Computed values

crystal & space group & system & functional & remark & result & experiment \\
\hline
andalusite (Al$_2$SiO$_5$) & - & arsenic at the silicon position, 1 out of 4 & hybrid DFT (HSE06) & - & computed widest gap near the Fermi level 2.316 eV; computed gap between filled and empty levels 1.930 eV; net spin moment of the cell 1 μB; largest spin moment on one atom 0.186 μB & undoped Al2SiO5 (andalusite, Pnnm): band gap 9.2 eV (300 K, normal-incidence specular reflectance) \\
WMo$_2$Cr intermetallic & No. 216 & - & DFT-PBEsol & - & energy of formation 0.1 eV/atom & - \\
hexagonal YGaO3 & P63cm & Se substituting for Ga, 1 in 6 & DFT (r2SCAN) & - & net spin moment of the cell 1 μB & - \\
silver zinc phosphate (AgZnPO$_4$) & No. 82 & (100) surface, t$_{film}$ = 12.8 Å & hybrid DFT (HSE06) & - & ionization energy 8.0 eV & - \\
Ba$_6$SrCa$_5$Mg$_4$ intermetallic & No. 12 & - & hybrid DFT (HSE06) & - & computed band gap 0.0 eV & - \\
MgZr$_9$In$_2$ intermetallic & No. 123 & aluminum at the magnesium position, 1 out of 4 & HSEsol & - & density of states within about 0.4 eV of the Fermi level 0.723 states/eV per atom & - \\
gold gallium telluride Au$_2$GaTe$_3$ & No. 9 & (010) surface, t$_{film}$ = 19.7 Å & r2SCAN+SOC & doubtful: it includes the strain energy of another functional's geometry & surface energy 0.3 J/m2 & - \\
strontium titanium nitride SrTiN$_2$ & No. 129 & - & DFT (r2SCAN) & - & volume 14 Å³/atom & - \\
MgCdTaPd$_9$ intermetallic & No. 139 & - & MACE-MPA-0 (machine-learned potential) & - & bulk modulus 143 GPa & - \\
mercury zinc sulfide HgZnS$_2$ & No. 26 & - & Stillinger-Weber (force field) & without LO-TO splitting & top optical phonon 444 cm-1 & - \\
Sn$_4$Si$_9$C & No. 8 & - & DFT-PBEsol & - & elastic Debye temperature 379.0 K & - \\
GaIn$_2$PAs$_2$ & No. 6 & neutral indium on the gallium site (next to 3 As and 1 P), 24-atom host supercell & hybrid DFT (HSE06) & - & computed widest gap near the Fermi level 0.745 eV; computed gap between filled and empty levels 0.745 eV & - \\